Simulation summary

When Pb3CdSnS5 [R3m] (+0.5% uniaxial strain along [0001]) is calculated with r2SCAN meta-GGA, the volume is 24.9 Å³ per atom.
When MgZnGa [No. 194] is calculated with DFT (PBEsol), the volume is 17.2 Å³ per atom.
We ran HSE06 hybrid DFT on BaGe2O5 [No. 15] and found that its volume is 12.9 Å³ per atom.
When HgTlAs3O6 [No. 146] is calculated with r2SCAN+rVV10, the volume is 18.9 Å³ per atom.